Simulation summary

Calculations on a gain peak (mostly the bend of NH bonded to two Si) in the infrared difference spectrum (after less before, reacting groups only, field normal to the surface, 20 cm-1 line width) of the step O-H* + HfCl4 → O-HfCl3* + HCl on β-Si<sub>3</sub>N<sub>4</sub>(0001) covered with OH (6.0 nm⁻²) and NH (6.0 nm⁻²) (1.5 nm² surface cell) with r2SCAN+rVV10 (remark: such values missed their lab check in r2SCAN+rVV10; the product may have lower forms) yield a harmonic wavenumber of 1190 cm-1.
Calculations on the recoil ejection of Ge from the surface of fluorinated rutile GeO2(110), with 5.6 terminal F and 5.6 bridging F per nm² (kick along the outward normal to the Ge atom, which has 4 Ge-O and 2 Ge-F bonds to the surface and lies 1.96 Å below the highest atom, 1.07 nm² cell at 0 K) with HSE06 on r2SCAN geometries (remark: not checked against measurements) yield a frozen-atom removal energy (to take neutral Ge far away with every atom frozen) of 16.46 eV.
Calculations on Ni on Al's site in wurtzite AlN (P63mc) (charge -2, 1 unpaired electron, no free-carrier scattering, 1e20 defects/cm³, averaged over directions) with r2SCAN + T-matrix and Boltzmann transport (remark: this method missed its lab check on dopants that give free carriers; the defect's scattering is probably a little low; leaves out scattering by the defect's spin or reorientation) yield a lattice thermal conductivity at 300 K (with only the defect's force-constant change) of 161 W/(m K).
With GGA-PBEsol, we obtain for an Ag monomer on Mo(100) a distance to the nearest Mo atom (at its lowest site) of 2.82 Å, a height above the clean surface's outermost atom (at its lowest site) of 1.79 Å, a Bader charge (at its lowest site) of -0.40 e and a magnitude of its Hirshfeld spin moment (at its lowest site) of 0.00 μB.
With B2GP-PLYP-D3(BJ)//ωB97X-D3(BJ), we obtain for the gas-phase dissociative electron attachment e⁻ + Cu(nacnac)(NCMe) → Cu(NCMe)⁻ (as loosely held pieces) + nacnac (NCMe: acetonitrile, nacnac: N,N'-dimethyl-2,4-pentanediiminato) (remark: not checked against measurements; spin-contaminated) a thermochemical threshold energy at 0 K of 3.37 eV.
With HISS, we obtain for V_O + N near the interface of m-HfO<sub>2</sub>(001) on amorphous SiO<sub>2</sub> (5.9 Å inside the m-HfO<sub>2</sub> layer, measured from interface 1) (remark: one site in one model; not checked against measurements) a binding energy (positive if bound) relative to a free N atom (charge +2 before and after) of 1.84 eV, a binding energy (positive if bound) relative to a free N atom (charge +1 before and after) of 3.89 eV, a binding energy (positive if bound) relative to a free N atom (charge 0 before and after) of 6.02 eV, a binding energy (positive if bound) relative to a free N atom (charge -1 before and after) of 9.39 eV, a binding energy (positive if bound) relative to a free N atom (Fermi level at mid-gap of monoclinic HfO2) of 4.15 eV and a binding energy (positive if bound) relative to a free N atom (Fermi level at the CBM of monoclinic HfO2) of 9.26 eV.
With HSE, we obtain for an Ag-for-Al substitution in alpha-Al<sub>2</sub>O<sub>3</sub> (R-3c) (q = +1, S = 1/2, approximately C1 symmetry) a net spin on all the Ag atoms of 0.34 electrons, a net spin on all the Al atoms of -0.01 electrons and a net spin on all the O atoms of 0.67 electrons.
With r2SCAN on r2SCAN+rVV10 geometries, we obtain for a C atom (in CO; bonded to O, and to Ti of the surface) of the adsorbed product of the step W(CO)6 → W(CO)5* + CO* on bare TiN(100) (coverage 0.86 per nm²) (remark: the program warned about the relaxation's electronic state; the product may have lower forms) a Bader charge of C (ground state) of 0.95 e, a Bader charge of C (with the core hole, counting its charge) of 0.28 e and an adsorbate's gain of Bader electrons with the core hole (which overstates the charge transfer) of 1.13.